First-principles data

When the Ta-Au compound TaAu4 (I4/mmm) is calculated with r2SCAN, the elastic tensor component C11 is 224 GPa, the elastic tensor component C12 is 133 GPa, the elastic tensor component C13 is 153 GPa, the elastic tensor component C33 is 193 GPa, the elastic tensor component C44 is 45.5 GPa and the elastic tensor component C66 is 27.9 GPa.
When Co3Se4O10Cl2 (C2/m) is calculated with r2SCAN+U, the elastic tensor component C46 is 5.6 GPa.
When MgBe2S3 (Cc) is calculated with r2SCAN, the elastic tensor component C44 is 43.3 GPa, the elastic tensor component C55 is 35.2 GPa, the elastic tensor component C66 is 47.1 GPa, the elastic tensor component C15 is 15.7 GPa, the elastic tensor component C25 is -11.5 GPa and the elastic tensor component C35 is -0.9 GPa.
When Sr2NiRhCu6 (R-3) is calculated with r2SCAN, the elastic tensor component C15 is 6.1 GPa.
When the La-Zn-Al compound LaZn5Al7 (Imm2) is calculated with r2SCAN, the elastic tensor component C11 is 114 GPa, the elastic tensor component C12 is 65.2 GPa, the elastic tensor component C13 is 66.6 GPa, the elastic tensor component C22 is 136 GPa, the elastic tensor component C23 is 56.3 GPa and the elastic tensor component C33 is 126 GPa.
We ran r2SCAN on the barium copper phosphide BaCuP (P63/mmc) and found that its elastic tensor component C11 is 122 GPa, its elastic tensor component C12 is 29.5 GPa, its elastic tensor component C13 is 40.2 GPa, its elastic tensor component C33 is 108 GPa and its elastic tensor component C44 is 38.6 GPa.
We ran r2SCAN on titanyl sulfate (C2/c) and found that its elastic tensor component C46 is -29.4 GPa.
When Zr4AuGa3 (Pmm2) is calculated with r2SCAN, the elastic tensor component C11 is 131 GPa, the elastic tensor component C12 is 125 GPa, the elastic tensor component C13 is 94.3 GPa, the elastic tensor component C22 is 185 GPa, the elastic tensor component C23 is 75.5 GPa and the elastic tensor component C33 is 243 GPa.
When O13Sb2Se4 (Pc) is calculated with r2SCAN, the elastic tensor component C11 is 98.5 GPa, the elastic tensor component C12 is 23.8 GPa, the elastic tensor component C13 is 24.7 GPa, the elastic tensor component C22 is 54.7 GPa, the elastic tensor component C23 is 21.1 GPa and the elastic tensor component C33 is 181 GPa.
We ran r2SCAN on Ti2Co2Cu2GaAl (P-4m2) and found that its elastic tensor component C11 is 289 GPa, its elastic tensor component C12 is 52.7 GPa, its elastic tensor component C13 is 123 GPa, its elastic tensor component C33 is 216 GPa, its elastic tensor component C44 is 118 GPa and its elastic tensor component C66 is 46.5 GPa.
When the Rh-Pd-Zn compound RhPdZn6 (P4/mmm) is calculated with r2SCAN, the elastic tensor component C11 is 164 GPa, the elastic tensor component C12 is 132 GPa, the elastic tensor component C13 is 126 GPa, the elastic tensor component C33 is 166 GPa, the elastic tensor component C44 is 71.6 GPa and the elastic tensor component C66 is 78.6 GPa.
We ran r2SCAN+rVV10 on BrCeN (P4/nmm) and found that its elastic tensor component C11 is 161 GPa, its elastic tensor component C12 is 49.3 GPa, its elastic tensor component C13 is 29.1 GPa, its elastic tensor component C33 is 23.9 GPa, its elastic tensor component C44 is 27.4 GPa and its elastic tensor component C66 is 70.1 GPa.
When LaOSe2Ti (C2/m) is calculated with r2SCAN, the elastic tensor component C11 is 165 GPa, the elastic tensor component C12 is 66.3 GPa, the elastic tensor component C13 is 51.4 GPa, the elastic tensor component C22 is 155 GPa, the elastic tensor component C23 is 72.1 GPa and the elastic tensor component C33 is 145 GPa.
We ran r2SCAN on the rhodium vanadium sulfide RhV3S6 (P-1) and found that its elastic tensor component C45 is -4.2 GPa, its elastic tensor component C46 is -3.2 GPa and its elastic tensor component C56 is -3.9 GPa.
We ran r2SCAN on the platinum indium phosphide Pt7InP2 (I4/mmm) and found that its elastic tensor component C11 is 286 GPa, its elastic tensor component C12 is 213 GPa, its elastic tensor component C13 is 181 GPa, its elastic tensor component C33 is 268 GPa, its elastic tensor component C44 is 48.2 GPa and its elastic tensor component C66 is 109 GPa.
We ran r2SCAN on the Ti-Ta-In compound Ti4TaIn3 (I4/mmm) and found that its elastic tensor component C11 is 213 GPa, its elastic tensor component C12 is 37.5 GPa, its elastic tensor component C13 is 109 GPa, its elastic tensor component C33 is 139 GPa, its elastic tensor component C44 is 93.0 GPa and its elastic tensor component C66 is 30.7 GPa.